the Ba-Zn-In compound BaZnIn in C2/m was studied in PET-OMat-S (machine-learned potential) (remark: doubtful: it relaxed to a cell whose proportions differ from the given one's by over 8%; without LO-TO splitting), where its ω_max(Γ) equals 135 cm⁻¹.